Calculated properties

r2SCAN meta-GGA run on monoclinic Ga6S7 in P21/m finished: volume = 19.2 Å³ per atom